formula & system & method & remark & core-level Ru 3d5/2 binding energy (from the Fermi level, calibrated to one measured line) [eV] & core-level Ru 3d5/2 binding-energy shift (relative to the substrate's own line) [eV] \\
\hline
Ru(0001)-p(2×2)-O (θ = 1/4, hcp sites) & surface Ru atom (bonded to 9 Ru, and to Ru of the adsorbate; 1.2 Å below the adsorbate-free surface's top heavy atom) beside reacted (benzene)(1,3-cyclohexadiene)ruthenium (split into C6H8Ru (on O and Ru) and C6H6 (with no bond to the surface)), adsorption density 0.99 nm⁻² & PBEsol ΔSCF on r²SCAN+rVV10 geometries & its lab check passed, but had no case like this; other products may be lower & 279.73 & -0.26 \\